HSE06 + spin-orbit coupling gives the junction between MgZnO (Mg fraction 0.0625) and Mg0.25Cd0.125Zn0.625O, pseudomorphic on ZnO(0001) (remark: this method failed a lab check: barrier for holes) a valence band offset ΔEv (positive if lower in Mg0.25Cd0.125Zn0.625O) of 0.158 eV.
HSE06 + spin-orbit coupling gives the junction between InSb and ZnMgTe (Zn fraction 0.1875), pseudomorphic on InSb(110) a valence band offset ΔEv (positive if lower in Zn0.1875Mg0.8125Te) of 1.284 eV, a calculated band gap Eg of InSb of 0.077 eV and a calculated band gap Eg of Zn0.1875Mg0.8125Te of 2.496 eV.